At the level of a mean-field microkinetic model on RPBE//rev-vdW-DF2 (worse than guessing on published processes), thermal ALD growth of NiSi on Ni,Si-terminated NiSi (010) (b < a < c) with Ni(CH₂CHCH₂)₂ as the first reactant and Si₂H₆ as the second (doses: 10 Pa for 2 s then 100 Pa for 10 s, with 5 s purges) (remark: this model missed its lab check; growth from the precursor alone may be false; the precursor already loosens a ligand as it lands; the model has no sink for the precursor's carbon, so any that stays limits growth; saturation is unsure, as dense layers rebuild the surface; unlimited, CVD-like growth from an endless supply of gas, with solid C favoured; the amount may depend on the film's assumed reach; the precursor alone deposits more if its residues can form a compound) shows a net growth per cycle of nickel at a deposition temperature of 400 °C of 320 atoms/nm² and a net growth per cycle of silicon at a deposition temperature of 400 °C of 340 atoms/nm².